DFT (r2SCAN) run on Al6PAsSb4 (P1), C substituting for P, 1 in 4 finished: lattice constant a = 4.160 Å, lattice constant b = 8.403 Å, lattice constant c = 9.398 Å, mean distance from the doped site to its 4 nearest neighbours = 2.028 Å, change in volume per atom = -2.333 %
optPBE-vdW run on Zn₆IrCa₂ (P-3m1, #164) (remark: doubtful) finished: density of states within about 0.2 eV of the Fermi level = 0.338 states/eV per atom
DFT-LDA run on ordered Sc₀.₂₅In₀.₂₅Al₀.₅N(11-20) surface (P3m1, #156), 8.3 Å film (remark: doubtful: it includes the strain energy of another functional's geometry) finished: surface energy = 1.65 J/m²
DFT (r2SCAN) run on CsRbNbCl4Br2 (I-4m2) finished: density of states within about 0.4 eV of the Fermi level = 0.818 states/eV per atom, shear modulus (Hill average) = 6.98 GPa, Young's modulus (Hill average) = 17.83 GPa, energy of mixing from Rb2NbCl4Br2 and Cs2NbCl4Br2 in the I4/mmm structure = 2.482 meV/atom, Poisson's ratio (Hill average) = 0.277, longitudinal speed of sound in a polycrystal = 2.503 km/s
HSE06+D3(BJ) run on ordered Hf₀.₇₅Ti₀.₂₅Se₁.₅Te₀.₅ (P2/m, #10), Sb_{Se} (next to 3 Hf), 1 in 24 finished: density of states within about 0.4 eV of the Fermi level = 0.187 states/eV per atom
hybrid DFT (HSE06) run on Ni₃PtCo(110) surface (I4mm, #107), 7.3 Å film finished: calculated band gap = 0.00 eV
DFT (PBEsol) run on B27-TiB, Pb_{Ti}, 12.5% Pb finished: density of states within about 0.4 eV of the Fermi level = 0.493 states/eV per atom
DFT (r2SCAN) run on Ag₈MgSr₃ (Cm, #8), Mg_{Sr}[0] (next to 12 Ag, 3 Mg and 1 Sr), 36-atom cell, from the pure elements finished: formation energy = 0.41 eV
PET-OMat-S (machine-learned potential) run on Y3Ni (Pnma) finished: volume = 26.2 Å³ per atom
HSE06+D3(BJ) run on ordered WS₁.₅Te₀.₅ (P2/m, #10), Te_{W}[0] (next to 5 S and 1 Te), 24-atom cell finished: calculated gap between filled and empty levels = 0.000 eV
r²SCAN+SOC run on Cu₂RhSc (P4/mmm, #123), Rh_{Cu}[0], 32-atom cell, from the pure elements (remark: doubtful: it includes the strain energy of another functional's geometry) finished: formation energy = -1.07 eV
HISS run on HfIn₂SiO₇ (Cm, #8) finished: mean electron effective mass = 0.44 electron masses
HSE06+D3(BJ) run on MoZrS₂Te₂ (Cm, #8), Ta_{Zr}, 25% Ta finished: density of states within about 0.4 eV of the Fermi level = 0.398 states/eV per atom
DFT (r2SCAN) run on ordered In₁.₅Al₀.₅O₃ (P-6m2, #187) finished: mean electron effective mass = 0.24 electron masses
HSEsol run on BiSrLi(100) surface (Pnma, #62), 16.2 Å film (remark: doubtful: the cells may differ in a second way, such as a distortion that only some of them made, so their differences needn't come from the stated change) finished: calculated band gap = 0.91 eV
DFT (r2SCAN) run on PbGeO₄ (Pnc2, #30) finished: mean electron effective mass = 0.14 electron masses
PET-OMat-S+D3(BJ) (machine-learned potential) run on CdSiP2 (I-42d), Ru substituting for Cd, 1 in 8 finished: substitution energy = 1.01 eV
DFT (PBEsol) run on InGaTe2, Pb substituting for In in a sheet, 1 in 9 finished: substitution energy = 1.09 eV
r²SCAN+rVV10 run on Hf₂MgO₅(001) surface (Cmcm, #63), 10.4 Å film finished: calculated smallest direct gap = 4.309 eV
HSE03 run on RhNb (P4/mmm, #123), Ag_{Rh}, 1 in 16 finished: density of states within about 0.4 eV of the Fermi level = 0.696 states/eV per atom
hybrid DFT (HSE06) run on Pd₄PtNb(100) surface (Cmmm, #65), 3.9 Å film (remark: doubtful: it includes the strain energy of another functional's geometry) finished: surface energy = 1.83 J/m²
hybrid DFT (HSE06) run on Zn₃AgTi₁₂ (P4/mmm, #123), Ga_{Zn} (site 1 of 2), 1 in 6 finished: substitution energy = -1.19 eV
HISS run on ordered Sr₀.₅Ca₀.₅Ga₂ (F-43m, #216) finished: bulk modulus = 49 GPa
DFT (PBEsol) run on Sn2GeSi3N8 (R3m), Sb substituting for Sn (4-fold site), 1 in 4 finished: substitution energy = 1.97 eV